We ran MACE-MPA-0 (machine-learned potential) on NaMg₂AlSe₂S₂ (space group Fmm2, #42) and found that its volume is 25.0 Å³/atom.
When Sb substituting for Mg in MgZn5SeTe5 (space group P3m1) (1 in 4) is calculated with r2SCAN, the total spin magnetic moment of the cell is 1 μ_B and the maximum site-projected spin moment is 0.391 μ_B.